First-principles data

Q: What does PET-OMat-S (machine-learned potential) give for rhombohedral NbZrHf2N4 (space group R-3m)?
A: The average volume per atom is 11.6 Å^3/atom.

Task: estimate the GGA-PBEsol result for monoclinic Mg2BeSeS2 (space group Cm).
Answer: average volume per atom 20.7 Å^3/atom

Q: What does r²SCAN give for hexagonal WTaCN (space group P-6m2)?
A: The average volume per atom is 10.7 Å^3/atom.

Task: estimate the MACE-MPA-0 (machine-learned potential) result for monoclinic Y3Ca3P3Te2S (space group Cm).
Answer: average volume per atom 26.1 Å^3/atom

Q: What does GGA-PBEsol give for tetragonal Bi2Mg2KRb (space group P4mm)?
A: The average volume per atom is 34.1 Å^3/atom.

Task: estimate the GGA-PBEsol result for Sc6Ir5 (space group Immm).
Answer: average volume per atom 17.4 Å^3/atom

Task: estimate the r²SCAN result for rhombohedral Mo2W2Nb3 (space group R-3m).
Answer: average volume per atom 16.5 Å^3/atom

Task: estimate the PET-OMat-S (machine-learned potential) result for orthorhombic AlAuPr (space group Pnma).
Answer: average volume per atom 22.8 Å^3/atom

Task: estimate the r²SCAN result for orthorhombic ZnAu8Hf2 (space group Immm).
Answer: average volume per atom 18.0 Å^3/atom

Q: What does r²SCAN give for monoclinic VMg5O6 (space group C2/m)?
A: The average volume per atom is 9.4 Å^3/atom.

Task: estimate the PET-OMat-S (machine-learned potential) result for orthorhombic SnNb (space group Cmcm).
Answer: average volume per atom 21.0 Å^3/atom

Task: estimate the r²SCAN result for Al3B2P5 (space group Imm2).
Answer: average volume per atom 16.6 Å^3/atom